Computed values

Task: estimate the r2SCAN meta-GGA result for orthorhombic Sn2Ni3.
Answer: near-Fermi-level density of states (DOS, window half-width ≈ 0.4 eV) 0.527 states/eV per atom

Task: estimate the vdW-DF2 result for orthorhombic dicopper sulfate (Fddd) (remark: doubtful).
Answer: hole effective mass (harmonic mean over directions) 3.613 m_0

Q: What does PET-OMAD-S (machine-learned potential) give for cubic Re3Al (Fm-3m)?
A: The formation energy from the elements is 0.00 eV/atom.

Q: What does DFT-LDA give for Cl replacing S in defect chalcopyrite zinc gallium sulfide (I-4) (1 in 20) (remark: doubtful: it includes the strain energy of another functional's geometry)?
A: The substitutional energy is 1.29 eV.

Task: estimate the GGA-PBEsol result for Al replacing Si (site 3 of 3) in trigonal MoSi3C4 (P3m1) (1 in 12).
Answer: substitutional energy 1.09 eV

Task: estimate the PET-OMat-S (machine-learned potential) result for B2 MgLi.
Answer: modulus of rigidity (Hill average) 15.68 GPa, Hill Young's modulus EH 38.78 GPa, Hill-averaged Poisson ratio 0.237, vL (polycrystal) 5.927 km/s, isotropic aggregate VS 3.481 km/s and Debye characteristic temperature from elastic data 422.9 K

Q: What does BLYP give for Hf5GeN8 (R-3m)?
A: The electron effective mass is 0.28 m_0.

Task: estimate the PET-MAD-S 1.6 (machine-learned potential) result for trigonal SnCdPbTe3 (P3m1).
Answer: average volume per atom 31.8 Å³/atom

Task: estimate the r2SCAN meta-GGA result for Ge replacing Al (12-fold site) in monoclinic Al11La3 (C2/m) (1 in 22).
Answer: a-axis length 13.78 angstrom, cell parameter along the b axis 10.13 angstrom, c-axis length 4.440 angstrom, average of the 12 shortest interatomic distances from the doping site 3.102 angstrom and volume change per atom 0.160 %

Task: estimate the GGA-PBE result for a sheet of NbMoS3Se.
Answer: near-Fermi-level density of states (DOS, window half-width ≈ 0.4 eV) 0.458 states/eV per atom

Task: estimate the DFT-LDA result for the (001) surface of Ge (P43212) (7.0 Å film, hydrogen-capped).
Answer: valence band maximum below the vacuum level 4.85 eV

Task: estimate the r2SCAN+D3(BJ) result for Si substituting for N in GaAlNP (Pmm2) (25% Si) (remark: doubtful: the average over energy may be far from the value at the Fermi level itself, and can even change the other way).
Answer: near-Fermi-level density of states (DOS, window half-width ≈ 0.4 eV) 0.151 states/eV per atom